Calculated properties

4H-SiC (P63mc), Ga on Si's site next to Si on C's site, 4H polytype, charge 0, spin 1/2, on the hexagonal site of Si and the quasi-cubic site of C, about Cs symmetry, nucleus: Si with 3 C at 1.87 to 1.88 Å and 1 Si at 2.15 Å, 2.15 Å from the atom with the most spin, mean of 2 alike; PBEsol on HSE06 geometries (remark: a mean over unlike nuclei or directions; the isotropic part lacks core polarization); isotropic ²⁹Si hyperfine parameter A_iso 4.50 MHz; anisotropic ²⁹Si hyperfine constant b (A∥ = a + 2b) -2.80 MHz
silicon-I, Ge–Cu complex (Ge_Si–Cu_i), charge 0, spin 1/2, about C2v symmetry, nucleus: Si with 3 Si at 2.35 to 2.38 Å, 1 Ge at 2.44 Å and 1 Cu at 2.45 Å, 2.45 Å from the atom with the most spin, mean of 2 alike; r2SCAN on HSE06 geometries (remark: probably depends on the cell's size; the isotropic part lacks core polarization); isotropic ²⁹Si hyperfine parameter A_iso -23.9 MHz; anisotropic ²⁹Si hyperfine constant b (A∥ = a + 2b) 0.41 MHz